[PBE+U] SrInCoO4 (P-6, #174): formation enthalpy = -1.99 eV atom⁻¹
[PBEsol] Mn5Fe5B4Si2 (Cm): formation enthalpy = -0.45 eV atom⁻¹